DFT results

We ran SevenNet-l3i5 (machine-learned potential) on Ca substituting for Mg in Mg2AuAg in Fm-3m (1 in 16) and found that its substitutional energy is 0.1 eV. We ran r²SCAN+D3(BJ)+SOC on substitutional Hf on the Zr site (next to 5 Rh and 3 Ru) in Zr₃RuRh₂ in P3̄m1 (1 out of 18) and found that its electronic DOS in a window of about ±0.4 eV centered on the Fermi energy is 0.837 states/eV per atom.